Simulation summary

[r²SCAN+rVV10] polar o-ZrO2 with 6.25% of the cations replaced by Ho and 1.56% of the O sites left vacant as compensation, zero stress, one Zr30Ho2O63 special quasirandom structure (SQS): average AIM (Bader) charge of Ho = 2.20 e, average AIM (Bader) charge of Zr = 2.69 e, average AIM (Bader) charge of O = -1.35 e